Computed values

RbMnHfF₇ (space group #8) | r2SCAN+U | density 5.04 g/cm³
La₃Eu₂Pb₃ (space group #193) | r2SCAN | density 7.85 g/cm³ | energy above competing phases 4 meV/atom | cohesive energy 3.83 eV/atom | states at Fermi level 0.16 per eV per atom